Simulation summary

With PBEsol on r2SCAN geometries, we obtain for Si solute in molybdenum phosphide (P-6m2) (rich limits set by the pure elements or spontaneous vacancies, ignoring other compounds) (remark: the same calculation in r2SCAN missed its lab check) an activation energy for P-vacancy-mediated diffusion at equilibrium under Mo-rich conditions, referenced to the most stable site of 3.62 eV and an equilibrium E<sub>a</sub> for P-vacancy-assisted diffusion from the ground-state site, P-rich of 5.15 eV.